{"compound": "thermal ALD of Pt on Pt(111) from Pt(MeCp)(CH3)3, then O2, then NH3", "system": "doses: 10 Pa for 2 s then 100 Pa for 10 s then 100 Pa for 10 s, with 5 s purges", "method": "a mean-field microkinetic model on r2SCAN+rVV10//rev-vdW-DF2 (worse than guessing on published processes)", "remark": "this model missed its lab check; the model has no sink for the precursor's carbon, so any that stays limits growth; no growth of Pt, with solid C favoured; that may be false, as this functional puts deposition too far uphill", "net GPC (Pt, 100 °C) [atoms/nm²]": 0.00, "net GPC (Pt, 200 °C) [atoms/nm²]": 0.0068}